Calculated properties

Formula & Space group & System & Method & Remark & Result \\
\hline
La2Cu2Al5Ga & Amm2 & - & DFT (PBEsol) & - & B_0 89 GPa \\
MnSn4Te5 & I4 & (110) surface, 6.9 Å film & r2SCAN+rVV10 & not the ground state & conduction band minimum below the vacuum level 3.56 eV \\
Au5Zn2 & C2/c & (100)-oriented surface, 12.7 Å slab & DFT (r2SCAN) & - & surface formation energy 1.19 J/m^2 \\
VO & R-3m & (11-20) surface, 9.2 Å film & DFT (PBEsol) & doubtful & density of electronic states g(E) within roughly 0.2 eV on either side of the Fermi level 0.650 states/eV per atom; degree of spin polarisation around E_F 21.94 %; maximum atom-resolved spin moment 1.060 μB \\
La4HfAs5 & I4 & - & optB88-vdW & - & density of electronic states g(E) within roughly 0.2 eV on either side of the Fermi level 0.239 states/eV per atom \\
CsSiTe3 & Cc & neutral Si vacancy (site 1 of 2), supercell size: 40 atoms, reference: pure elements & PET-OMat-S (machine-learned potential) & - & E_f 1.13 eV \\
Ti5Si & Cmmm & (100)-oriented surface, 9.8 Å slab & HISS & - & theoretical electronic band gap 0.00 eV \\
BaCuSe2 & - & (001)-oriented film, about 9 Å thick, orientation given in the ordered crystal's axes, with sulfur in place of the outermost selenium & DFT (LDA) & - & WF 4.75 eV \\